Calculated properties

BaCd2P2 in P-3m1, -1.5% biaxial strain in the (11-20) plane by r²SCAN -> lowest q = 0 optical phonon frequency ν_opt (minus sign if imaginary) 70.75 cm⁻¹
ZrSi6C3Ge4 in Cm by SevenNet-0 (machine-learned potential) (remark: doubtful: it relaxed to a cell whose proportions differ from the given one's by over 8%) -> lowest q = 0 optical phonon frequency ν_opt (minus sign if imaginary) 40.56 cm⁻¹